At3CsRb2 in No. 164 by r²SCAN -> calculated band gap 3.60 eV